fourth intermediate in the aqueous oxidation of the Cd-Te bond of Cd(OH)(H2O)2-TeH (a cluster model of CdTe) by H2O2, 3 further explicit waters, etchant at 1 mol/L, multistep oxidation; at this point: with the bond whole and a new group other than water on the metal after the oxidant has split / ωB97M-V/SMD//B3LYP-D4 / Cd-Te Wiberg bond order (bond to the leaving group) 0.26 / intrinsic atomic orbital charge on the central Cd 1.48 e / intrinsic atomic orbital charge on the leaving Te 0.62 e